{"compound": "Ac₄AsS₃", "space_group": "R3̄m, rhombohedral", "method": "r2SCAN meta-GGA", "magnetic moment per atom [μB/atom]": 0.00}